At the r2SCAN+rVV10 level, a shorted capacitor of polar (Pca21) Hf0.5Zr0.5O2 (001) between O-ended IrO2(100) electrodes (8 cation planes thick, ordered alloy, rutile IrO2 strained to fit the film, abrupt single-domain model, polarization counted from cubic fluorite, with 1/2 N added for each outermost cation at its top interface, polarized toward the top interface, at the interface that the polarization points toward) (remark: not checked against measurements; the film reconstructed here) shows an areal density of contacts from the film's N to the electrode's O of 1.3 per nm², a shortest length of contacts from the film's N to the electrode's O of 1.47 Å, a mean length of contacts from the film's N to the electrode's O of 1.47 Å, an areal density of contacts from the film's N to the electrode's Ir of 1.3 per nm², a shortest length of contacts from the film's N to the electrode's Ir of 1.81 Å and a mean length of contacts from the film's N to the electrode's Ir of 1.81 Å.